{"compound": "ordered RbI0.8Br0.2", "space_group": "I4/mmm", "method": "r2SCAN shifted to the HSE06 gap + spin-orbit coupling", "optical absorption edge at 1 μm⁻¹ (direct transitions only) [eV]": 4.65, "calculated energy difference ΔE (absorption onset minus band gap) [eV]": 0.08, "optical absorption edge at 10 μm⁻¹ (direct transitions only) [eV]": 5.63, "absorption coefficient at 589 nm from direct transitions [per μm]": 0.00, "ideal solar conversion efficiency of a 0.5 micron thick PV cell without phonon-assisted absorption [%]": 0.0}
{"compound": "K4BiNp3O12", "space_group": "C2/m", "method": "r2SCAN shifted to the HSE06 gap", "optical absorption edge at 1 μm⁻¹ (direct transitions only) [eV]": 2.86, "calculated energy difference ΔE (absorption onset minus band gap) [eV]": 0.05, "optical absorption edge at 10 μm⁻¹ (direct transitions only) [eV]": 3.15, "absorption coefficient at 589 nm from direct transitions [per μm]": 0.00, "ideal solar conversion efficiency of a 0.5 micron thick PV cell without phonon-assisted absorption [%]": 6.1}
{"compound": "Ba2SrHf2O7", "space_group": "I4/mmm", "method": "r2SCAN shifted to the HSE06 gap", "optical absorption edge at 1 μm⁻¹ (direct transitions only) [eV]": 5.37, "calculated energy difference ΔE (absorption onset minus band gap) [eV]": 0.21, "optical absorption edge at 10 μm⁻¹ (direct transitions only) [eV]": 6.10, "absorption coefficient at 589 nm from direct transitions [per μm]": 0.00, "ideal solar conversion efficiency of a 0.5 micron thick PV cell without phonon-assisted absorption [%]": 0.0}
{"compound": "KBa2AcF8", "space_group": "I-4m2", "method": "r2SCAN shifted to the HSE06 gap", "optical absorption edge at 1 μm⁻¹ (direct transitions only) [eV]": 8.89, "calculated energy difference ΔE (absorption onset minus band gap) [eV]": 0.16, "optical absorption edge at 10 μm⁻¹ (direct transitions only) [eV]": 9.53, "absorption coefficient at 589 nm from direct transitions [per μm]": 0.00, "ideal solar conversion efficiency of a 0.5 micron thick PV cell without phonon-assisted absorption [%]": 0.0}